Relaxed structures from a DFT study of atomic F adsorbed on Ir(211) precovered with 16.4 Si per nm²

They can include metastable forms and reference structures, such as a clean host or a free molecule. Learned potentials proposed many of the starting structures, and made any amorphous part.

A slab (Ir72Si18), relaxed in rev-vdW-DF2 with the first 36 atoms held:
90
Lattice="10.5678 0 0 -2.1136 10.3543 0 0 0 25" pbc="T T F"
Ir 9.511 0.863 6
Ir 7.397 2.589 6
Ir 5.284 4.314 6
Ir 3.17 6.04 6
Ir 1.057 7.766 6
Ir -1.057 9.492 6
Ir 3.523 0 6.788
Ir 1.409 1.726 6.788
Ir -0.705 3.451 6.788
Ir 7.75 5.177 6.788
Ir 5.636 6.903 6.788
Ir 3.523 8.629 6.788
Ir 5.988 0.863 7.575
Ir 3.875 2.589 7.575
Ir 1.761 4.314 7.575
Ir -0.352 6.04 7.575
Ir 8.102 7.766 7.575
Ir 5.988 9.492 7.575
Ir 0 0 8.363
Ir 8.454 1.726 8.363
Ir 6.341 3.451 8.363
Ir 4.227 5.177 8.363
Ir 2.114 6.903 8.363
Ir 0 8.629 8.363
Ir 2.466 0.863 9.151
Ir 0.352 2.589 9.151
Ir 8.806 4.314 9.151
Ir 6.693 6.04 9.151
Ir 4.579 7.766 9.151
Ir 2.466 9.492 9.151
Ir 7.045 0 9.938
Ir 4.932 1.726 9.938
Ir 2.818 3.451 9.938
Ir 0.705 5.177 9.938
Ir -1.409 6.903 9.938
Ir 7.045 8.629 9.938
Ir 9.508 0.852 10.663
Ir 7.396 2.579 10.658
Ir 5.274 4.311 10.658
Ir 3.16 6.035 10.663
Ir 1.051 7.758 10.665
Ir -1.064 9.484 10.665
Ir 1.413 1.724 11.513
Ir -0.706 3.452 11.513
Ir 7.749 5.176 11.498
Ir 5.637 6.902 11.513
Ir 3.52 8.632 11.513
Ir 1.4 10.343 11.517
Ir 5.982 0.856 12.27
Ir 3.87 2.581 12.27
Ir 1.754 4.306 12.281
Ir -0.35 6.03 12.273
Ir 8.091 7.766 12.274
Ir 5.982 9.483 12.281
Ir 0.009 0.034 13.019
Ir 8.481 1.752 13.025
Ir 6.358 3.474 13.018
Ir 4.247 5.209 13.026
Ir 2.145 6.918 13.02
Ir -0.002 8.626 13.068
Ir 0.314 2.573 14.002
Ir 4.573 7.726 14.002
Ir 2.368 0.779 14.078
Ir 8.771 4.244 14.077
Ir 6.631 5.993 14.075
Ir 2.405 9.379 14.077
Ir 9.138 6.877 14.634
Ir 7.079 0.045 14.689
Ir 2.854 3.494 14.69
Ir 0.756 5.244 14.665
Ir 7.101 8.695 14.667
Ir 4.926 1.72 14.754
Si 9.36 0.699 15.09
Si 7.256 2.454 15.058
Si 5.178 4.149 15.059
Si 3.038 5.857 15.092
Si 0.915 7.642 15.154
Si -1.149 9.327 15.155
Si 1.821 1.927 16.129
Si 7.317 4.649 16.126
Si 3.633 9.082 16.134
Si 3.641 0.151 16.175
Si -0.758 4.627 16.346
Si 6.797 7.087 16.347
Si -0.405 2.259 16.617
Si 4.407 6.966 16.606
Si 6.123 1.015 16.942
Si 3.99 2.739 16.943
Si 9.055 6.778 17.133
Si 0.097 8.745 17.119

A slab (Ir72Si18), relaxed in rev-vdW-DF2 with the first 36 atoms held:
90
Lattice="10.5678 0 0 -2.1136 10.3543 0 0 0 25" pbc="T T F"
Ir 9.511 0.863 6
Ir 7.397 2.589 6
Ir 5.284 4.314 6
Ir 3.17 6.04 6
Ir 1.057 7.766 6
Ir -1.057 9.492 6
Ir 3.523 0 6.788
Ir 1.409 1.726 6.788
Ir -0.705 3.451 6.788
Ir 7.75 5.177 6.788
Ir 5.636 6.903 6.788
Ir 3.523 8.629 6.788
Ir 5.988 0.863 7.575
Ir 3.875 2.589 7.575
Ir 1.761 4.314 7.575
Ir -0.352 6.04 7.575
Ir 8.102 7.766 7.575
Ir 5.988 9.492 7.575
Ir 0 0 8.363
Ir 8.454 1.726 8.363
Ir 6.341 3.451 8.363
Ir 4.227 5.177 8.363
Ir 2.114 6.903 8.363
Ir 0 8.629 8.363
Ir 2.466 0.863 9.151
Ir 0.352 2.589 9.151
Ir 8.806 4.314 9.151
Ir 6.693 6.04 9.151
Ir 4.579 7.766 9.151
Ir 2.466 9.492 9.151
Ir 7.045 0 9.938
Ir 4.932 1.726 9.938
Ir 2.818 3.451 9.938
Ir 0.705 5.177 9.938
Ir -1.409 6.903 9.938
Ir 7.045 8.629 9.938
Ir 3.163 6.037 10.65
Ir 9.496 0.846 10.667
Ir 7.391 2.571 10.675
Ir 5.282 4.301 10.66
Ir 1.051 7.76 10.665
Ir -1.063 9.482 10.659
Ir 1.411 1.722 11.488
Ir 9.862 3.45 11.499
Ir 7.757 5.164 11.498
Ir 5.643 6.89 11.497
Ir 3.531 8.632 11.513
Ir 1.402 10.348 11.528
Ir 1.763 4.329 12.245
Ir 5.975 0.851 12.296
Ir 3.87 2.583 12.291
Ir -0.359 6.043 12.278
Ir 8.12 7.754 12.274
Ir 5.975 9.494 12.29
Ir -0.002 0.019 13.036
Ir 8.453 1.73 13.028
Ir 6.349 3.449 13.043
Ir 4.222 5.201 13.024
Ir 2.131 6.928 13.015
Ir -0.007 8.629 13.07
Ir 0.351 2.584 13.873
Ir 2.43 0.827 13.967
Ir 8.763 4.266 14.008
Ir 6.658 5.995 13.951
Ir 4.545 7.759 13.955
Ir 2.393 9.427 14.12
Ir 7.026 8.6 14.575
Ir 2.866 3.501 14.736
Ir 0.774 5.23 14.678
Ir -1.413 6.949 14.811
Ir 5.022 1.777 14.88
Ir 7.363 0.232 15.078
Si 5.24 4.308 15.058
Si 3.071 5.892 15.12
Si 0.971 7.609 15.119
Si -1.229 9.49 15.11
Si 9.717 1.006 15.156
Si 7.391 2.651 15.175
Si 3.743 8.886 15.984
Si 3.498 0.174 16.082
Si 6.392 6.924 16.143
Si 0.885 3.18 16.184
Si 9.537 4.825 16.201
Si 3.42 2.513 16.839
Si 6.941 9.745 16.794
Si 5.955 0.735 16.986
Si 4.142 6.837 17.033
Si -0.326 8.371 16.998
Si 5.824 3.136 17.113
Si 8.525 6.647 17.249

A slab (Ir72Si18), relaxed in rev-vdW-DF2 with the first 36 atoms held:
90
Lattice="10.5678 0 0 -2.1136 10.3543 0 0 0 25" pbc="T T F"
Ir 9.511 0.863 6
Ir 7.397 2.589 6
Ir 5.284 4.314 6
Ir 3.17 6.04 6
Ir 1.057 7.766 6
Ir -1.057 9.492 6
Ir 3.523 0 6.788
Ir 1.409 1.726 6.788
Ir -0.705 3.451 6.788
Ir 7.75 5.177 6.788
Ir 5.636 6.903 6.788
Ir 3.523 8.629 6.788
Ir 5.988 0.863 7.575
Ir 3.875 2.589 7.575
Ir 1.761 4.314 7.575
Ir -0.352 6.04 7.575
Ir 8.102 7.766 7.575
Ir 5.988 9.492 7.575
Ir 0 0 8.363
Ir 8.454 1.726 8.363
Ir 6.341 3.451 8.363
Ir 4.227 5.177 8.363
Ir 2.114 6.903 8.363
Ir 0 8.629 8.363
Ir 2.466 0.863 9.151
Ir 0.352 2.589 9.151
Ir 8.806 4.314 9.151
Ir 6.693 6.04 9.151
Ir 4.579 7.766 9.151
Ir 2.466 9.492 9.151
Ir 7.045 0 9.938
Ir 4.932 1.726 9.938
Ir 2.818 3.451 9.938
Ir 0.705 5.177 9.938
Ir -1.409 6.903 9.938
Ir 7.045 8.629 9.938
Ir 9.506 0.849 10.662
Ir 7.399 2.577 10.664
Ir 5.277 4.312 10.656
Ir 3.168 6.032 10.651
Ir 1.047 7.76 10.672
Ir -1.065 9.48 10.66
Ir 1.428 1.709 11.5
Ir -0.708 3.461 11.502
Ir 7.751 5.176 11.501
Ir 5.635 6.901 11.52
Ir 3.533 8.629 11.515
Ir 1.397 10.345 11.523
Ir 1.779 4.316 12.247
Ir 5.987 0.85 12.261
Ir 3.87 2.583 12.281
Ir -0.359 6.033 12.293
Ir 8.11 7.757 12.29
Ir 5.972 9.491 12.285
Ir 10.563 0.015 13.031
Ir 8.457 1.738 13.03
Ir 6.347 3.462 13.014
Ir 2.144 6.898 12.994
Ir 4.256 5.205 13.052
Ir -0.018 8.637 13.051
Ir 0.338 2.602 13.834
Ir 6.679 6.019 13.994
Ir 4.559 7.734 14.04
Ir 2.391 9.386 14.021
Ir 8.777 4.314 14.126
Ir 2.353 0.799 14.205
Ir 7.032 8.636 14.591
Ir 4.969 1.647 14.655
Ir 0.794 5.247 14.732
Ir 2.87 3.447 14.778
Ir -1.359 7.057 14.938
Si 7.277 2.534 15.038
Si 5.141 4.076 15.049
Ir 7.31 0.206 15.106
Si 9.663 1.021 15.111
Si 3.099 5.838 15.12
Si 1.015 7.621 15.072
Si -1.274 9.539 15.188
Si 3.673 9.02 16.044
Si 0.555 3.176 16.15
Si 1.528 10.295 16.147
Si 7.196 4.629 16.154
Si 6.789 7.056 16.32
Si -0.931 5.018 16.389
Si 2.551 1.997 16.605
Si 4.398 6.95 16.708
Si 6.901 9.835 16.828
Si 5.773 1.042 16.961
Si -0.112 8.556 17.002
Si 8.852 6.882 17.593

A slab (Ir72Si18), relaxed in rev-vdW-DF2 with the first 36 atoms held:
90
Lattice="10.5678 0 0 -2.1136 10.3543 0 0 0 25" pbc="T T F"
Ir 9.511 0.863 6
Ir 7.397 2.589 6
Ir 5.284 4.314 6
Ir 3.17 6.04 6
Ir 1.057 7.766 6
Ir -1.057 9.492 6
Ir 3.523 0 6.788
Ir 1.409 1.726 6.788
Ir -0.705 3.451 6.788
Ir 7.75 5.177 6.788
Ir 5.636 6.903 6.788
Ir 3.523 8.629 6.788
Ir 5.988 0.863 7.575
Ir 3.875 2.589 7.575
Ir 1.761 4.314 7.575
Ir -0.352 6.04 7.575
Ir 8.102 7.766 7.575
Ir 5.988 9.492 7.575
Ir 0 0 8.363
Ir 8.454 1.726 8.363
Ir 6.341 3.451 8.363
Ir 4.227 5.177 8.363
Ir 2.114 6.903 8.363
Ir 0 8.629 8.363
Ir 2.466 0.863 9.151
Ir 0.352 2.589 9.151
Ir 8.806 4.314 9.151
Ir 6.693 6.04 9.151
Ir 4.579 7.766 9.151
Ir 2.466 9.492 9.151
Ir 7.045 0 9.938
Ir 4.932 1.726 9.938
Ir 2.818 3.451 9.938
Ir 0.705 5.177 9.938
Ir -1.409 6.903 9.938
Ir 7.045 8.629 9.938
Ir 9.51 0.851 10.657
Ir 7.39 2.582 10.65
Ir 5.273 4.315 10.658
Ir 3.16 6.036 10.67
Ir 1.057 7.755 10.669
Ir -1.062 9.475 10.655
Ir 1.408 1.723 11.511
Ir -0.704 3.447 11.518
Ir 7.749 5.175 11.498
Ir 5.641 6.911 11.52
Ir 3.523 8.639 11.521
Ir 1.398 10.341 11.517
Ir 5.976 0.86 12.262
Ir 3.872 2.591 12.265
Ir 1.758 4.308 12.287
Ir -0.347 6.028 12.276
Ir 8.094 7.754 12.275
Ir 5.978 9.479 12.288
Ir 0.006 0.008 12.99
Ir 8.454 1.739 13.004
Ir 6.347 3.482 13.011
Ir 4.257 5.226 13.042
Ir 2.159 6.922 13.046
Ir 0.001 8.619 13.059
Ir 2.374 0.776 14.006
Ir 8.778 4.268 14.02
Ir 4.608 7.785 13.961
Ir 0.315 2.557 14.061
Ir 6.63 6.001 14.124
Ir 2.406 9.375 14.133
Ir 4.921 1.687 14.633
Ir 2.864 3.461 14.648
Ir 9.153 6.877 14.627
Ir 0.748 5.225 14.681
Ir 7.144 8.743 14.816
Ir 7.118 0.105 15
Si 9.441 0.82 14.972
Si 7.234 2.468 15.013
Si 5.14 4.101 15.08
Si 3.026 5.794 15.121
Si -1.086 9.336 15.146
Si 0.941 7.62 15.161
Si 7.329 4.561 16.125
Si 3.568 0.228 16.189
Si 1.921 1.967 16.155
Si -0.758 4.454 16.321
Si 3.494 9.099 16.261
Si 4.496 7.026 16.417
Si 6.903 6.995 16.414
Si -0.336 2.092 16.802
Si 6.415 9.783 16.941
Si 5.794 1.13 16.985
Si 9.179 6.683 17.114
Si 0.121 8.698 17.134
